DD-PBE0 on HSE06 geometries run on wurtzite gallium mononitride [P6₃mc], Wᵢ defect, charge +3, spin 1/2, about Cs symmetry, nucleus: Ga with 4 N at 1.90 to 1.97 Å, 2.95 Å from the atom with the most spin, mean of 2 alike finished: quadrupole coupling eQVzz/h of ⁶⁹Ga = -24.2 MHz, net spin on the atom (in its Voronoi cell) = 0.012 electrons